First-principles data

Crystal  System  Method  Remark  Result
bare wz-ZnO(101̄0) slab  etch step *Zn + *OH + HCl(g) → *Zn-Cl + H2O(g) (HCl turning OH into H2O; once the site has reacted with 1 HCl), 1.34 nm² cell  r2SCAN+rVV10  -  product Zn-Cl bond length (new bond) 2.49 Å
bare a-InGaZnO₄  etch step *Zn + *OH + HCl(g) → *Zn-Cl + H2O(g) (HCl turning OH into H2O, with its Cl going to Zn; once the site has reacted with 1 HCl), 1.16 nm² cell  r2SCAN+rVV10  one patch of a glass that a learned potential made  Zn-Cl distance of the newly formed bond in the product 2.36 Å